Computed values

the aqueous cleavage of the Ga-Sb bond of GaCl2(H2O)-SbH2 (a cluster model of GaSb) by OH⁻, 3 further explicit waters, etchant at 1 mol/L, hydrolysis | ωB97M-V/SMD//B3LYP-D4 (remark: this method missed its lab check; the metal has fewer neighbors than in many solids, so may react far more easily than its film; the metal may hold too few waters; ωB97M-V's barriers on metals are below measured ones) | gas-phase electronic energy component of the Gibbs free energy of activation at 25 °C 244.3 kJ/mol | continuum solvation contribution to the Gibbs energy of activation at 25 °C -63.2 kJ/mol | vibrational zero-point term in the activation Gibbs energy at T = 25 °C -15.1 kJ/mol | ΔH‡_thermal (25 °C, excl. ZPE) -3.8 kJ/mol | contribution of the entropy of activation to ΔG‡ at 25 °C (−TΔS‡) 8.7 kJ/mol
diamond cubic Si (space group Fd-3m), Ag on Si's site, charge -1, spin 1, about C3v symmetry, nucleus: Si with 4 Si at 2.35 to 2.36 Å, 3.85 Å from the atom with the most spin, mean of 6 alike | r2SCAN on HSE06 geometries (remark: the ground state is unsure) | net spin within the atom's Voronoi cell 0.035 electrons
reaction CH* → C* + H* on Ni-terminated δ-Ni2Si(100) (axes b < a < c) | harmonic transition-state theory on optB88-vdW//rev-vdW-DF2 (remark: the same calculation in rev-vdW-DF2 missed its lab check on barriers) | log10 k_f(200 °C) in s⁻¹ 1.4 | log10 k_f(300 °C) in s⁻¹ 3.6 | log10 k_f(400 °C) in s⁻¹ 5.1 | log10 of the reverse rate constant in s⁻¹ at 300 °C, per site at unit coverages 9.2
V_O in a-In-Zn-O (In:Zn = 1:3), S2 (153-atom structural model) | HSE06 (relaxed in HSE06) + transition-state theory with r2SCAN prefactors (remark: a learned potential made the glass; not checked against measurements) | log10 diffusion coefficient (cm²/s) of the defect with charge +2 at T = 100 °C -20.9 | log10 diffusion coefficient (cm²/s) of the defect with charge +2 at T = 200 °C -16.6 | log10 diffusion coefficient (cm²/s) of the defect with charge +2 at T = 300 °C -13.8 | log10 diffusion coefficient (cm²/s) of the defect with charge +2 at T = 400 °C -11.8
bcc Mo Σ33 (33.6°) asymmetric grain boundary (-2 -13 5)/(-3 -3 2) with an O interstitial, site 28 of 90, sorted from most to least stable with an ML potential, 0.72 solute atoms nm⁻² | RPBE (remark: not checked against measurements) | segregation energy relative to the most stable bulk Mo site (negative = bound) -1.95 eV
fluorinated monoclinic HfO2(-111), with 18.3 F per nm², ligand transfer F* + NbCl5 → Cl* + NbFCl4, which hands Cl to a top Hf atom (originally bonded to 5 F and 3 O), 1.31 nm² cell | HSE06-D3(BJ)//r2SCAN+rVV10 (remark: not checked against measurements; the product has a lower form; the starting site has a lower form; the surface is metastable, as it has a lower form) | ΔE_r from isolated reactants to desorbed products 0.46 eV | desorption energy of the gaseous reaction product 1.62 eV
gas-phase dissociative electron attachment e⁻ + Mo(CO)4(CNMe) → Mo(CO)3(CNMe)⁻ + CO, CNMe: methyl isocyanide | B2GP-PLYP-D3(BJ)//ωB97X-D3(BJ) (remark: not checked against measurements) | thermodynamic threshold energy at 0 K 0.46 eV
corundum (Al₂O₃), hydrogen–nitrogen complex (Hᵢ–N(O)), charge 0, C1 symmetry, local vibrational mode: the 3rd highest of 3, a bend or wag of H across its bond to N | DFT-r2SCAN | mode kinetic energy fraction on the defect H 0.58 | mode kinetic energy fraction on the defect N 0.27 | angle between the c axis and the displacement of the defect H atom 76 °
one NH3 molecule on free-standing monolayer h-BN with a triangular nine-atom hole (six B and three N) whose 9 rim atoms each carry one H | rev-vdW-DF2 on r2SCAN+rVV10 geometries (remark: r2SCAN+rVV10 missed its lab check on the few such cases measured; partly strain, at r2SCAN+rVV10's lattice constant; only a gas that has settled in a well meets a barrier) | potential energy at the permeation saddle point relative to infinite gas–sheet separation -0.186 eV
restructured amorphous InGaZnO₄ bearing OH groups, of which 3.4 per nm² have been replaced with bromine, removal of one surface atom as GaBr3(g), 1.16 nm² surface cell | r2SCAN+rVV10 (remark: not checked against measurements; a rebuilt layer, which a real surface needn't reach; an upper bound; one patch of a glass that a learned potential made) | lowest-energy removal cost among the sites examined, any ligands taken off the surface 5.48 eV
Si₀.₅Ge₀.₅(100)-(2×1) with the dangling bond of each dimer atom saturated by one Cl, reaction Cl* + Si2H6 → H* + SiH2(SiH3)Cl, 1.22 nm² supercell | rev-vdW-DF2//r2SCAN+rVV10 (remark: r2SCAN+rVV10 missed its lab check on barriers; a lower path may exist; a lower, reacted state exists; one random arrangement of the alloy) | reaction barrier from the adsorbed state 1.33 eV
gas-phase reaction AlMe3(NH2Me) → AlMe3 + MeNH2 | a collision-limit estimate on r2SCAN-D4//PBE0-D3(BJ) (remark: not checked against measurements) | common logarithm of an upper bound on the high-pressure-limit rate constant in s⁻¹ at 200 °C 5.9 | common logarithm of an upper bound on the high-pressure-limit rate constant in s⁻¹ at 300 °C 8.0 | common logarithm of an upper bound on the high-pressure-limit rate constant in s⁻¹ at 400 °C 9.4
amorphous 3:1:2 indium-gallium-zinc oxide, O atom (bonded to 2 In and 2 Zn; 3.37 Å from the defect) (the higher in shift of 2 such) at an O vacancy holding one H (charge +1; as H on metal; the missing O was bonded to 3 In; nearest metals In at 2.1 Å, In at 2.2 Å, In at 2.6 Å, Zn at 3.3 Å and Zn at 3.5 Å) | DFT-r2SCAN (remark: not checked against measurements; a learned potential made the glass; without the cell's charged background, about 0.2 eV higher per unit of positive charge; with the core hole its sign may differ) | initial-state O 1s core-level shift (CLS) from the mean O binding energy in the defect-free film 0.36 eV | change in the atom's initial-state O 1s binding energy on introducing the defect 0.00 eV
MoSi₂ (space group No. 139), C11b-type, under negative hydrostatic pressure | DFT-PBEsol | hydrostatic tensile stress at a mean linear strain of 0.8% 4.96 GPa | hydrostatic tensile stress at a mean linear strain of 2% 11.4 GPa | hydrostatic tensile stress at a mean linear strain of 4% 19.8 GPa | hydrostatic tensile stress at a mean linear strain of 6% 25.7 GPa | hydrostatic tensile stress at a mean linear strain of 8% 29.8 GPa | hydrostatic tensile stress at a mean linear strain of 10% 32.3 GPa
amorphous 5:1:3 indium-gallium-zinc oxide, In atom (bonded to 6 O at 2.10 to 2.44 Å), pristine, quenched model 2 | DFT-r2SCAN (remark: such values missed their lab check, which had only other elements; a learned potential made the glass) | ¹¹⁵In nuclear quadrupole coupling constant (C_Q) 112 MHz | quadrupole asymmetry parameter η 0.58
free pair of neutral zinc and xenon atoms, lowest electronic state found, relative to the separated-atom limit | scalar-relativistic ωB97M-V (remark: not checked against measurements) | interaction potential at an internuclear distance of 0.7 Å 769.7 eV | interaction potential at an internuclear distance of 0.8 Å 467.7 eV | interaction potential at an internuclear distance of 0.9 Å 285.9 eV | interaction potential at an internuclear distance of 1 Å 178.4 eV | interaction potential at an internuclear distance of 1.1 Å 114.8 eV | interaction potential at an internuclear distance of 1.2 Å 76.06 eV